First-principles data

- rhombohedral Mn₃SiC [No. 166]: r2SCAN magnetic moment per atom 0.00 Bohr magnetons per atom